According to rev-vdW-DF2, monoclinic In2 S1 Se2 in #8 has a CBM effective mass of 0.09 mₑ.

According to GGA-PBEsol, trigonal Cs1 F6 Li1 Ni1 in #149 has a CBM effective mass of 4.55 mₑ.

According to r²SCAN, SrHOBr in P63mc has a CBM effective mass of 0.36 mₑ.

At the r²SCAN level, ScPdAs in F-43m (remark: doubtful) shows a CBM effective mass of 1.10 mₑ.

At the GGA-PBEsol level, cubic ordered Sn0.5Ge2.5N4 in #216 shows a CBM effective mass of 0.17 mₑ.

According to rVV10, PtSnSeS2 in C2/m has a CBM effective mass of 0.31 mₑ.

At the GGA-PBEsol level, Li2AcAlSe3S in Cm shows a CBM effective mass of 0.60 mₑ.

According to r²SCAN, SrBa3S4 in P4/mmm (remark: doubtful) has a CBM effective mass of 0.45 mₑ.

According to rMS-RPBEl, NaLiSe in P4/nmm has a CBM effective mass of 0.27 mₑ.

At the r2SCAN+rVV10 level, tetragonal Cl5 Cs2 K1 O1 Zr1 in #107 (remark: doubtful) shows a CBM effective mass of 1.84 mₑ.

According to r²SCAN, rhombohedral ordered In0.75Ga0.25P0.75Sb0.25 in #160 has a CBM effective mass of 0.06 mₑ.

At the LDA level, tetragonal Cd2 Pb1 S2 Te1 in #119 shows a CBM effective mass of 0.30 mₑ.